DFT results

Calculations on a neutral Se vacancy (site 3 of 4) in InBi4Se7 (P-3m1) (36-atom cell) with HSE06+D3(BJ) yield a density of states within about 0.4 eV of the Fermi energy of 0.261 states/eV per atom.

With r²SCAN, we obtain for Ti4BN2 (Cmcm) an a-axis lattice constant of 3.046 Å, a unit-cell parameter b of 9.882 Å and a c-axis lattice parameter of 10.21 Å.

With PBEsol, we obtain for the (001) surface of MgAg8In2 (C2/m) (12.6 Å film) (remark: doubtful) a density of states within about 0.2 eV of the Fermi energy of 0.323 states/eV per atom.

With HSE06, we obtain for the point defect I$_{\mathrm{Te}}$ (next to 1 Cd and 3 Hg) in Cd$_{3}$HgS$_{2}$Te$_{2}$ (R3m, #160) (1/8 substitution) a calculated maximum bandgap in the neighbourhood of the Fermi energy of 0.563 eV and a calculated energy separation between the highest filled and lowest empty states of 0.000 eV.

Calculations on ScClI$_{2}$ (C2/m, #12) with vdW-DF-cx yield a calculated smallest valence-to-conduction band gap at the same k-point of 1.841 eV.

Calculations on In$_{11}$SnSe$_{12}$ (indium tin selenide) (Cm, #8) with rMS-RPBEl yield a density of states within about 0.4 eV of the Fermi energy of 0.167 states/eV per atom.

Calculations on a (110) film of Cr3Pd2 (about 8 Å thick, with Ta for the outermost Cr) with vdW-DF-C09 yield a net magnetic moment μ of 0.08 μB per atom.

Calculations on the (110) surface of Zr2Ni2GaSb (I-42d) (8.4 Å film) with r²SCAN yield a calculated bandgap energy of 0.00 eV.

Calculations on the (001) surface of tetragonal YC2 (I4/mmm) (15.4 Å film) with PBEsol yield a work function of 4.49 eV.

Calculations on the point defect Zr$_{\mathrm{Hf}}$ (14-fold site) in Ti2Ni-type Hf$_{2}$Pt (1/16 substitution) with SCAN+rVV10 (remark: doubtful: it includes the strain energy of another functional's geometry) yield an energy of substitution of 0.03 eV.

Calculations on the (100) face of FrNa$_{2}$P (francium sodium phosphide) (Pmmn, #59) (7.4 Å slab) with HSE06 yield an IP of 2.82 eV.

With DSH, we obtain for InGaZnO4 (R3m) a calculated maximum bandgap in the neighbourhood of the Fermi energy of 4.341 eV and a calculated energy separation between the highest filled and lowest empty states of 4.341 eV. Experimentally, InGaZnO4 (R-3m) has a band gap of 3.5 eV (single crystal).

Calculations on the point defect v$_{\mathrm{Si}}^{×}$ (next to 3 Ge, 4 Mo, 2 Si and 1 V) in VMo$_{3}$Ge$_{5}$Si$_{3}$ (Pm, #6) (supercell of 24 atoms) with HSE12s yield a density of states within about 0.4 eV of the Fermi energy of 0.326 states/eV per atom.

Calculations on the point defect Nb$_{\mathrm{Ti}}$ in Ti-Cu-Sn compound TiCuSn$_{4}$ (P4/mcc, #124) (1/4 substitution) with HSE06 yield a density of states within about 0.4 eV of the Fermi energy of 0.474 states/eV per atom.

Calculations on the point defect N$_{\mathrm{i}}^{×}$ in Pt-Cu-Sn compound Pt$_{4}$Cu$_{3}$Sn (I4/mmm, #139) (supercell of 32 atoms) with r²SCAN yield a density of states within about 0.4 eV of the Fermi energy of 0.376 states/eV per atom.

Calculations on the point defect Ge$_{\mathrm{C}}$ (site 2 of 2) in CsCaCO$_{3}$F (P-62m, #189) (1/6 substitution) with r²SCAN+rVV10 (remark: doubtful: it includes the strain energy of another functional's geometry) yield an energy of substitution of 1.87 eV.